Computed values

formula	space group	method	atomic volume [Å³ per atom]
Li2RaZn2O4	C2/m, no. 12	r2SCAN	12.4
PbLaSbO6	P6322	r2SCAN	15.0